## ZnAgCuSiS4 (space group I-4, No. 82)
AM05 results
remark: doubtful: it includes the strain energy of another functional's geometry
ΔE_mix vs. I-4 Cu2ZnSiS4 and I-4 Ag2ZnSiS4: -0.751 meV per atom